Simulation summary

DFT-HSE06 gives a C dangling bond (backed by three Si, a C adatom over a second-layer C) near the interface of SiO2 on the polar faces of 4H-SiC (model 2) (0.4 Å into the amorphous SiO2 from interface 1, the Si face, (0001), of 4H-SiC against SiO2) (remark: one site in one model; one charge is only metastable; this method missed its lab check) a trap energy E_T − E_V for the 0/-1 transition, with E_V of 4H-SiC of 3.37 eV.